First-principles data

Compound  Space group  Method  F 2p electron count per atom (filled states)  Mean energy of the filled fluorine 2p states measured from the valence band edge [eV]
Cs2VCl5F  I4mm  r²SCAN+U+rVV10  5.5  -4.52